Computed values

compound & space group & system & functional & typical spacing from one tin atom to the closest other tin atom [Å] & typical shortest Sn–Ti distance for each Sn atom [Å] & typical shortest Sn–Si distance for each Sn atom [Å] & typical spacing from one titanium atom to the closest other titanium atom [Å] & typical shortest Ti–Si distance for each Ti atom [Å] & typical spacing from one silicon atom to the closest other silicon atom [Å] \\
\hline
TiSi2 & Fddd & randomly distributed substitutional Sn on Si sites, Si-site fraction 18%, overall site fraction 11.9/100 & GGA-PBEsol & 2.98 & 2.66 & 2.68 & 3.16 & 2.54 & 2.53 \\